Computed values

* hexagonal diplatinum silicide, Cr atom occupying a Si lattice site (Cr(Si)) (site 1 of 2), 11.1% Cr: DFT (PBEsol) length of lattice vector a 6.592 Å, length of lattice vector c 3.459 Å, average distance from the dopant site to its 9 nearest neighbors 2.566 Å, per-atom volume change ΔV/V_0 0.702 %
* Ti2Co3Al (Cmmm, No. 65), Mo atom occupying a Ti lattice site (Mo(Ti)), 1 in 8: r2SCAN meta-GGA length of lattice vector a 4.159 Å, length of lattice vector b 12.46 Å, length of lattice vector c 2.950 Å, average distance from the dopant site to its 8 nearest neighbors 2.559 Å, per-atom volume change ΔV/V_0 0.331 %
* Mg6GaSn (P4/mmm, No. 123): r2SCAN meta-GGA length of lattice vector a 4.397 Å, length of lattice vector c 8.732 Å
* CaY2Pd (P4/mmm, No. 123): r2SCAN meta-GGA length of lattice vector a 3.561 Å, length of lattice vector c 9.356 Å
* SrIrIn2Ga2 (Pmma, No. 51): r2SCAN meta-GGA length of lattice vector a 8.338 Å, length of lattice vector b 4.256 Å, length of lattice vector c 7.328 Å, theoretical density 8.287 g/cc, average nearest-neighbor distance 2.718 Å, shortest nearest-neighbor distance 2.391 Å
* HfTaS2Se2 (Cm, No. 8): r2SCAN+D3(BJ) length of lattice vector a 13.58 Å, length of lattice vector b 3.536 Å, length of lattice vector c 6.159 Å, theoretical density 7.309 g/cc, average nearest-neighbor distance 2.525 Å, β (conventional cell) 116.7 degrees
* TiRuGe (Pnma, No. 62): r2SCAN meta-GGA length of lattice vector a 6.089 Å, length of lattice vector b 4.018 Å, length of lattice vector c 7.400 Å
* In4Ga4Se7Te (Pm): r2SCAN+D3(BJ) length of lattice vector a 6.803 Å, length of lattice vector b 3.926 Å, length of lattice vector c 16.68 Å
* Mn3Co4Si (I4/mmm, No. 139), As atom occupying a Si lattice site (As(Si)), 1 in 4: r2SCAN meta-GGA length of lattice vector a 3.992 Å, length of lattice vector c 11.33 Å, average distance from the dopant site to its 8 nearest neighbors 2.449 Å, per-atom volume change ΔV/V_0 0.974 %
* Mg2NbRh4In (P4/mmm): r2SCAN meta-GGA length of lattice vector a 4.369 Å, length of lattice vector c 6.453 Å
* InAu2Sb (Pmmn, No. 59): DFT (PBEsol) length of lattice vector a 4.383 Å, length of lattice vector b 5.517 Å, length of lattice vector c 7.426 Å, theoretical density 11.66 g/cc, average nearest-neighbor distance 2.790 Å, shortest nearest-neighbor distance 2.734 Å
* perovskite gadolinium scandate, Er atom occupying a Gd lattice site (Er(Gd)), 1 in 8: DFT (PBEsol) length of lattice vector a 5.710 Å, length of lattice vector b 7.893 Å, length of lattice vector c 5.437 Å, average distance from the dopant site to its 8 nearest neighbors 2.471 Å, per-atom volume change ΔV/V_0 -0.352 %